First-principles data

LiCu$_2$BiS$_4$ (space group I$\bar{4}$2m) by DFT (r2SCAN) → lattice constant a 5.504 Å, lattice constant c 11.04 Å, density 4.680 g/cm³, mean distance to the nearest neighbour 2.337 Å, shortest distance from Li to its first shell of neighbours 2.420 Å, longest distance from Li to its first shell of neighbours 2.420 Å
Ga$_5$AlP$_4$As$_2$ (space group P3m1), uniaxial [11$\bar{2}$0] strain of +1% by DFT (r2SCAN) → energy relative to the unstrained cell 0.832 meV/atom, uniaxial stress, positive in tension 1.239 GPa
Pb$_5$SnS$_5$Se (space group P3m1), +3.6% (0001) biaxial strain, out-of-plane dimension fixed by DFT (r2SCAN) (remark: doubtful: a control may not isolate what it is meant to, or may not be quite as described) → computed band gap 0.80 eV
IrZnCuGa (space group F$\bar{4}$3m) by HSEsol+SOC → volume 13.2 Å³/atom